Calculations on a V_S–2F complex near the a-HfO2/monolayer WS2 interface (1.5 Å into the monolayer WS2 from interface 1) with HISS (remark: one site in one model; shallow levels aren't counted; includes a wider rearrangement of the stack) yield a lowest-energy charge state when the Fermi level lies at the monolayer WS2 valence-band edge of 2 e and a ground-state defect charge q with ε_F at the monolayer WS2 conduction-band minimum of -2 e.